Calculated properties

orthorhombic BaSrB<sub>2</sub>F<sub>10</sub> in Imm2; PET-MAD-S 1.6+D3(BJ) (machine-learned potential); heat of formation -3.66 eV atom⁻¹
tetragonal Al<sub>4</sub>NbGa<sub>3</sub> in I4/mmm; MS1 (remark: doubtful: it includes the strain energy of another functional's geometry); heat of formation -0.05 eV atom⁻¹
orthorhombic BaLuCuS<sub>3</sub> in Cmcm; r2SCAN; heat of formation -1.97 eV atom⁻¹
cubic CaFe<sub>4</sub>Sb<sub>12</sub> in Im-3; WC (remark: doubtful: it includes the strain energy of another functional's geometry); heat of formation -0.19 eV atom⁻¹
Cs2ScI5 in P4/mmm; MS0; heat of formation -1.65 eV atom⁻¹
BaLaNiAsO6 in Cm; GAM (remark: doubtful: it includes the strain energy of another functional's geometry); heat of formation -1.71 eV atom⁻¹
ZrGeO4 in Cmmm; PBEsol; heat of formation -2.56 eV atom⁻¹
orthorhombic NbWRu2Rh2 in Imm2, orthorhombic; TM (remark: doubtful: it includes the strain energy of another functional's geometry); heat of formation 0.13 eV atom⁻¹
MgZn3SeTe3 in R3m; PET-MAD-S 1.6+D3(BJ) (machine-learned potential); heat of formation -0.78 eV atom⁻¹
rhombohedral ZnGa<sub>2</sub>SnO<sub>6</sub> in R3; HSE06; heat of formation -1.77 eV atom⁻¹
tetragonal TaZnTl<sub>2</sub> in P4/mmm; optB88-vdW (remark: doubtful: it includes the strain energy of another functional's geometry); heat of formation 0.61 eV atom⁻¹
D019 Ti<sub>3</sub>Sn in P6<sub>3</sub>/mmc; LAK (remark: doubtful: it includes the strain energy of another functional's geometry); heat of formation -0.22 eV atom⁻¹
cubic MgCu<sub>4</sub>In in F-43m; r2SCAN; heat of formation -0.12 eV atom⁻¹
rhombohedral CaCu<sub>2</sub>Ga in R-3m; OFR2; heat of formation -0.28 eV atom⁻¹
MnCo2Bi3S6 in C2/m; r2SCAN (remark: doubtful: it includes the strain energy of another functional's geometry); heat of formation -0.44 eV atom⁻¹
monoclinic TaCu<sub>6</sub>Ni<sub>2</sub> in C2/m; PBEsol; heat of formation -0.03 eV atom⁻¹